Simulation summary

HSE06-D3(BJ)//r²SCAN+rVV10 gives the reaction Al* + 3 F* + HCOOH(g) → Al vacancy + AlF2(HCOO)(g) + HF(g) at a top Al atom (originally bonded to 5 F) on α-AlF₃(112̄0) surface (periodic surface cell, 1.39 nm² in area) (remark: r2SCAN+rVV10 missed its lab check on which materials etch) an overall reaction energy per atom removed of 3.56 eV.